Simulation summary

- B diffusion along the Σ19 (116)[1-10] symmetric tilt grain boundary in bcc W: RPBE (remark: the same calculation in r2SCAN missed its lab check) barrier to interstitial diffusion of B along [1-10] 1.40 eV